DFT results

With r2SCAN, we obtain for cubic BN (F-43m) with Se on 1.56% of the N sites (1.3×10²¹ cm⁻³) (periodic array of neutral dopants, at the undoped r2SCAN lattice, site symmetry -43m) (remark: not checked against measurements) an average distance from Se to its nearest neighbors of 1.843 Å, a displacement of the Se atom from its ideal lattice site of 0.00 Å and a ⟨d_NN⟩ of the replaced atom in the pure host of 1.563 Å.